F⁺ fragment ion production via e⁻ + C3F6 → CF2CFCF2 + F⁺ + 2e⁻ in the gas phase, parent molecule: hexafluoropropene / CCSD(T)//ωB97X-D3(BJ) / thermochemical onset at 0 K: 22.44 eV
electron-impact ion-pair formation from gas-phase CF3CH2OH giving rearranged OCH2CF3⁺ and H⁻, parent molecule: 2,2,2-trifluoroethanol / ωB97M-V//ωB97X-D3(BJ) (remark: not checked against measurements) / thermochemical onset at 0 K: 11.49 eV